{"formula": "Cu2HgGeS3Te", "sg": "Cm", "case": "(010) surface, 11.9 Å film", "xc": "rev-vdW-DF2", "ionization energy [eV]": 5.58}